Computed values

GeS₆SiSn in #9, ε_biax = -2% in the (001) plane | LAK | electron effective mass m*: 0.65 mₑ
RbYCdN2 in P222, -2.4% biaxial strain in the (100) plane | PBEsol | electron effective mass m*: 0.31 mₑ